Computed values

At the optB88-vdW//rev-vdW-DF2 level, the reaction CH3C(CH2)C(CH3)CH3* → dmbd* + H* on Ru(10-15) (dmbd: 2,3-dimethylbutadiene) (remark: the same calculation in rev-vdW-DF2 missed its lab check) shows an energy barrier for the surface reaction from the adsorbed initial state of 0.09 eV.
According to r2SCAN+rVV10//rev-vdW-DF2, the decomposition of surface-bound SiHBr$_{3}$ to surface-bound SiHBr$_{2}$ and bromine adatom on Mo(110) (remark: the same calculation in rev-vdW-DF2 missed its lab check; it probably has a faster way to split) has an energy barrier for the surface reaction from the adsorbed initial state of 0.03 eV and a TS energy vs. gas-phase reactant of -1.05 eV.